First-principles data

DFT (PBEsol) run on Rh4W [I4/m] finished: volume per atom = 14 Å3/atom